Simulation summary

When orthorhombic Ba2In (Pnma, orthorhombic) is calculated with r2SCAN+rVV10, the heat of formation is -0.43 eV per atom.
We ran r²SCAN on orthorhombic PbIn2O5 (Pnma, orthorhombic) and found that its heat of formation is -1.43 eV per atom.
We ran r²SCAN on monoclinic PbZrO4 (P2_1, monoclinic) and found that its heat of formation is -2.32 eV per atom.
When trigonal Tl4As2O7 (P-3m1, trigonal) is calculated with r2SCAN+rVV10, the heat of formation is -1.23 eV per atom.
We ran HSE06+D3 on orthorhombic ordered HgGeAs0.5P1.5 (Cmm2, orthorhombic) and found that its heat of formation is 0.07 eV per atom.
When orthorhombic AgZn2F5 (Cmcm, orthorhombic) is calculated with r2SCAN0, the heat of formation is -2.35 eV per atom.
We ran r²SCAN on BaCdBi2 (I4/mmm) and found that its heat of formation is -0.66 eV per atom.
We ran r2SCAN+U on monoclinic MnTi2O6 (C2/m, monoclinic) and found that its heat of formation is -2.70 eV per atom.
Experimentally, W2C (phase not stated) has a formation enthalpy of -26 kJ/mol, or -0.0898 eV/atom (298 K). When orthorhombic tungsten hemicarbide is calculated with r²SCAN, the heat of formation is 0.00 eV per atom.
When tetragonal CdClF (P4/nmm, tetragonal) is calculated with r2SCAN+D4, the heat of formation is -1.90 eV per atom.
When orthorhombic K3Tl3Bi2 (Cmcm, orthorhombic) is calculated with r²SCAN, the heat of formation is -0.32 eV per atom.
When tetragonal UIr2Si2 (I4/mmm, tetragonal) is calculated with r²SCAN, the heat of formation is -0.98 eV per atom.
When monoclinic AgMg2InSe4 (Cm, monoclinic) is calculated with r²SCAN, the heat of formation is -0.98 eV per atom.
When monoclinic Tl2Cd2TeO6 (C2/m, monoclinic) is calculated with HSE, the heat of formation is -0.96 eV per atom.
We ran r2SCAN+U on orthorhombic MnPd3O6 (Cmmm, orthorhombic) and found that its heat of formation is -0.97 eV per atom.
When Ba2SrTi2O7 (I4/mmm) is calculated with HSE, the heat of formation is -3.16 eV per atom.